DFT results

crystal	symmetry	system	method	remark	fault energy [mJ/m²]
Zn	P63/mmc	inclusion of four cubically stacked layers on (0001), both faces together	PBEsol on r2SCAN geometries	not checked against measurements	246